compound & system & theory & remark & result \\
\hline
the aqueous cleavage of the Ge-Si bond of GeH2(SiH3)-SiH3 (a cluster model of SiGe) by NH2O⁻ & 3 further explicit waters, etchant at 1 mol/L, direct path with no adduct & ωB97M-V/SMD//B3LYP-D4 & this method missed its lab check; ωB97M-V's barriers for Ge and SiGe are far above those from measured etch rates & Gibbs free energy of activation ΔG‡ at 25 °C for the greatest climb from the reactants or any previously reached minimum 126.1 kJ/mol; log10 k (Eyring, per bond, k in s⁻¹, 25 °C, 1 M etchant) -9.3; log10 of the bimolecular Eyring rate constant per bond (L mol⁻¹ s⁻¹, 25 °C, dilute limit) -9.3 \\
overlayer of SiCl on Si-terminated Mo$_3$Si(110) & surface cell area 1.35 nm² & r2SCAN+rVV10//rev-vdW-DF2 & not checked against measurements; at best metastable in rev-vdW-DF2; lies above a mixture of thinner and denser layers in rev-vdW-DF2 & average formation energy ΔE$_{form}$ per adsorbed species at 10.3 adsorbates/nm², with gaseous SiH$_4$, HCl and H$_2$ as references -1.09 eV; average formation energy ΔE$_{form}$ per adsorbed species at 11.1 adsorbates/nm², with gaseous SiH$_4$, HCl and H$_2$ as references -0.93 eV \\